DFT results

When ZrNi5Al2 (space group I4/mmm, no. 139) is calculated with r²SCAN, the interband imaginary permittivity ε″ at 3 eV is 16 and the interband imaginary permittivity ε″ at 5 eV is 10.

We ran r²SCAN on CaNiP2 (space group I-4m2) and found that its interband imaginary permittivity ε″ at 3 eV is 7.6 and its interband imaginary permittivity ε″ at 5 eV is 7.2.

We ran r²SCAN on Ag4Au3Zn (space group C2/m) and found that its interband imaginary permittivity ε″ at 3 eV is 4.1 and its interband imaginary permittivity ε″ at 5 eV is 4.3.

We ran r²SCAN on Zn5Al7 (space group Pmm2) and found that its interband imaginary permittivity ε″ at 3 eV is 9.5 and its interband imaginary permittivity ε″ at 5 eV is 1.5.